Calculated properties

Crystal, Space group, Method, Theoretical band gap [eV]
BaCuScTe3, "Cmcm, #63", DFT-HSE06, 0.91
Zn2GaO3F, "P41, #76", evGW0, 4.68